Calculated properties

formula & system & method & remark & work of separation (at the weakest cut) [J/m²] \\
\hline
Ir2Si-terminated MnP-type IrSi(101) / 7.3 O atoms per nm² / Ir2Si-terminated MnP-type IrSi(101) junction & stacking from bottom to top, close-packed rows parallel, leads aligned & r2SCAN meta-GGA & this method missed its lab check; an idealized interface; a lower structure may exist & 3.01 \\